triclinic NiCs4Ge2O7 [P-1]
functional: r2SCAN
largest spin moment on one atom: 1.620 μB

filled skutterudite Fe4LaAs12
functional: PBE
largest spin moment on one atom: 0.148 μB